magnesium- and silicon-codoped wurtzite GaN, with 8.33% and 8.33% of cation sites occupied, respectively, stress-free, one quasi-random Ga40Mg4Si4N48 cell, single domain | r2SCAN meta-GGA (remark: not checked against measurements) | elastic constant C11: 350 GPa | elastic constant C12: 128 GPa | elastic constant C13: 94 GPa | elastic constant C33: 376 GPa | elastic constant C44: 95 GPa
wurtzite GaN with 6.25% Mg on the cation sublattice compensated by V_N on 2.08% of N sites, stress-free, one quasi-random Ga45Mg3N47 cell, single domain | HSE06 hybrid DFT (remark: not checked against measurements) | elastic constant C11: 332 GPa | elastic constant C12: 125 GPa | elastic constant C13: 94 GPa | elastic constant C33: 364 GPa | elastic constant C44: 91 GPa